Simulation summary

At the DFT-r2SCAN level, Al2V4O13 in C2/m shows a formation energy of -2.7 eV per atom. At the DFT-r2SCAN level, Ti4Re3Pd in P4/mmm shows a density of 11.82 g/cm³, an energy above competing phases of 23 meV/atom, a cohesive energy of 6.20 eV/atom and a states at Fermi level of 0.53 per eV per atom. At the DFT-HSE06 level, Na3Li8CuAl12O24 in R-3m shows a volume of 8 Å³ per atom. At the r²SCAN+U level, a neutral vanadium-site vacancy (v$_{\mathrm{V}}$) in Ca$_{3}$VO$_{4}$ (calcium vanadium oxide) in Pm$\bar{3}$m, cubic (V-rich limit) shows a formation energy of 0.1 eV. At the DFT-r2SCAN level, Sn$_{2}$Ta$_{2}$O$_{7}$ (tin tantalum oxide) in P4$_{1}$2$_{1}$2, tetragonal shows a net magnetic moment of 0.0 μB per atom. At the DFT-r2SCAN level, Na$_{2}$Li$_{9}$MgV$_{11}$SiO$_{36}$ in P1, triclinic shows a formation energy of -2.6 eV per atom. At the DFT-r2SCAN level, Cu$_{3}$Nb$_{4}$O$_{12}$ (copper niobium oxide) in Im$\bar{3}$, cubic shows a density of 5.82 g/cm³, an energy above competing phases of 25 meV/atom, a cohesive energy of 6.03 eV/atom and a states at Fermi level of 0.30 per eV per atom. At the HSE06, as a correction to r²SCAN+rVV10 level, an AlTi$_{4}$Ge$_{2}$AsO$_{16}$(001) slab in Pmma, orthorhombic shows an ionisation energy by HSE06 of 8.51 eV and an electron affinity by HSE06 at the most stable face of 5.60 eV.